Calculated properties

Calculations on ordered Ba0.5Sr0.5MgTaN3 [Amm2, #38] with DFT-HSE06 yield a computed band gap of 2.7 eV.
Calculations on TiVRe10N6 [P3m1, #156] with DFT-r2SCAN yield a computed band gap of 0.0 eV.
Calculations on LiBiSeI2 [P3c1, #158] with DFT-HSE06 yield a computed band gap of 1.7 eV.
Calculations on CrO(PO4) [P4/n] with DFT-HSE06 yield a computed band gap of 2.9 eV.
With G0W0 with spin-orbit coupling, we obtain for Sc2SeS2 [Immm, #71] a computed band gap of 2.5 eV.
Calculations on Cu3PS4 [Pmn21] with DFT-HSE06 yield a computed band gap of 2.2 eV.
Calculations on CuMn2GaO6 [C2/c, #15] with r2SCAN+U yield a computed band gap of 1.4 eV.
Calculations on Cu3PaSe4 [P-43m, #215] with DFT-HSE06 yield a computed band gap of 1.3 eV.
Calculations on beta-MoSi2 [P6222] with DFT-r2SCAN yield a computed band gap of 0.2 eV.
Calculations on Ba3HSi5B7O24 [P1, #1] with DFT-r2SCAN yield a computed band gap of 5.0 eV.
Calculations on YWN3 [Pna21, #33] with HSEsol yield a computed band gap of 2.1 eV.
Calculations on Ca2(SO4)S [Pbcm] with DFT-HSE06 yield a computed band gap of 3.9 eV.
Calculations on Na3PO4 [P213] with DFT-HSE06 yield a computed band gap of 5.6 eV.
Calculations on SrPdO3 [Pbca] with DFT-HSE06 yield a computed band gap of 3.3 eV.
With DFT-r2SCAN, we obtain for Ta7Nb2Bi2 [I4/mmm, #139] a computed band gap of 0.0 eV.
With HSEsol, we obtain for LaBiAl2O6 [R3, #146] a computed band gap of 4.6 eV.